Calculated properties

| crystal | space group | case | functional | remark | result |
|---|---|---|---|---|---|
| Sc2CI2 | P-3m1 | under biaxial strain of -0.5% in the (0001) plane | r2SCAN+D3(BJ) | - | atomic volume 22.9 Å³ per atom |
| PdNi2Cd | P4/mmm | - | GGA-PBEsol | without LO-TO splitting | highest phonon wavenumber at q = 0 (without LO–TO splitting) 242 cm⁻¹ |
| Ga2STe2 | Imm2 | under biaxial strain of +1.5% in the (100) plane | DSH | - | calculated Eg 2.68 eV |
| Sn3S3Se2Te | P3m1 | under biaxial strain of -0.8% in the (0001) plane | BEEF-vdW | - | calculated Eg 0.00 eV |
| NbHfS4 | P-3m1 | - | r2SCAN+rVV10 | - | density 5.287 g/cm3; ⟨dNN⟩ 2.509 Å; a-axis length 3.511 Å; c lattice constant 23.51 Å; mean bond length between the S site and its 3 nearest neighbours 2.509 Å |
| K2I3Br | C2/m | - | GGA-PBEsol | doubtful | hole eff. mass (directional harmonic avg.) 1.631 mₑ |
| PbPd2Sc2 | P4/mbm | - | HSE03 | - | atomic volume 19.6 Å³ per atom |
| Nb5Te2 | I4/mmm | under biaxial strain of -2% in the (001) plane | rev-vdW-DF2 | - | DOS near EF (about ±0.2 eV) 0.866 states/eV per atom; energy difference ΔE with respect to the unstrained lattice 11.48 meV/atom; avg. in-plane stress (+ = tension) -3.809 GPa |
| Ru2NiPtSi2 | P4/mmm | - | r²SCAN | - | E_form -0.33 eV atom⁻¹ |
| PtPdTa6 | Pm-3 | uniaxial strain ε = +0.8% along [111] | r²SCAN | - | a-axis length 5.174 Å; density 16.63 g/cm3; ⟨dNN⟩ 2.658 Å; minimum distance from Pt to its nearest neighbors 2.885 Å; longest Pt–X distance (X = first-shell neighbor) 2.898 Å; mean strain normal to the load axis -0.275 % |
| Fe2S3 | R-3 | - | PBEsol+SOC | doubtful: the average over energy may be far from the value at the Fermi level itself, and can even change the other way | DOS near EF (about ±0.2 eV) 0.960 states/eV per atom |
| Sn3NiCu2 | Cmmm | - | PBEsol+DMFT | - | largest local d moment surviving at long times in the paramagnet 0.048 μB; maximum equal-time d-shell moment 0.935 μB; quasiparticle mass enhancement 1/Z 1.073 |
| La2Fe2CSi2 | C2/m | - | GGA-PBEsol | - | E_form -0.64 eV atom⁻¹ |
| Ti3NbW2Ag2 | Pmm2 | at 3 GPa | GGA-PBEsol | - | DOS near EF (about ±0.2 eV) 0.944 states/eV per atom |
| ZrHf | P-6m2 | under biaxial strain of +3% in the (0001) plane | DFT-LDA | without LO-TO splitting | highest phonon wavenumber at q = 0 (without LO–TO splitting) 153 cm⁻¹ |
| FeCaGe2 | Cmcm | - | mBEEF | - | DOS near EF (about ±0.2 eV) 0.550 states/eV per atom; highest spin magnetic moment among all atomic sites 2.192 μB |
| CuLa2O4 | Cmce | under biaxial strain of +2% in the (001) plane, other dimensions fixed | GGA-PBEsol | - | DOS near EF (about ±0.4 eV) 0.157 states/eV per atom; energy difference ΔE with respect to the unstrained lattice 10.06 meV/atom; avg. in-plane stress (+ = tension) 6.078 GPa |
| C4H8N10S8 | P-1 | - | rVV10 | without LO-TO splitting | highest phonon wavenumber at q = 0 (without LO–TO splitting) 3225 cm⁻¹ |
| AgYSe2 | P-421m | - | MS-B86bl | - | hole eff. mass (directional harmonic avg.) 0.500 mₑ |
| VRh3 | Pm-3m | -0.8% biaxial strain in the (001) plane | GGA-PBEsol | - | average Fermi velocity 4.922 10⁵ m/s; energy difference ΔE with respect to the unstrained lattice 2.664 meV/atom; avg. in-plane stress (+ = tension) -4.012 GPa |
| Ga3In2N3Sb2 | R3m | - | r²SCAN | - | E_form -0.10 eV atom⁻¹ |
| Ru4Y3Sb | R-3m | - | GGA-PBEsol | - | E_form -0.31 eV atom⁻¹ |
| Pb2Zn2KRb3 | Pm | under biaxial strain of -1.5% in the (001) plane | r²SCAN | - | hole eff. mass (directional harmonic avg.) 1.218 mₑ; energy difference ΔE with respect to the unstrained lattice 0.759 meV/atom; avg. in-plane stress (+ = tension) -0.168 GPa |
| Ag2GeSTe2 | Cmc21 | uniaxial strain ε = +1.6% along [100] | B1WC | - | calculated minimum vertical band gap 0.866 eV; median energy of optical excitations 3.714 eV |
| GaI2 | Cm | - | optB88-vdW | - | electron effective mass 0.93 mₑ |
| chalcopyrite BeGeN2 | - | - | HSE | - | second-order elastic constant C33 369.9 GPa; second-order elastic constant C44 210.6 GPa; ν (Hill average) 0.204; polycrystalline P-wave velocity 9.206 km/s; transverse sound velocity vt of the polycrystalline aggregate 5.611 km/s; θD from the mean sound velocity 883.0 K |
| Cd4MgSSe4 | R3m | - | GGA-PBEsol | - | atomic volume 27.1 Å³ per atom |
| Ga2PdLa | Cmcm | - | r²SCAN | - | DOS near EF (about ±0.2 eV) 0.608 states/eV per atom |
| Rb2AgAuCl5F | Fmm2 | on the lattice of Cs2AgAuCl5F | HSE | - | calculated Eg 2.06 eV |
| Ag5LaTe4 | C2/m | - | r2SCAN-L | - | atomic volume 29.0 Å³ per atom |
| YNbS4 | I41/a | - | GGA-PBEsol | - | E_form -1.28 eV atom⁻¹ |
| CdCuAgSiS4 | I-4 | - | BLYP | - | electron effective mass 0.16 mₑ |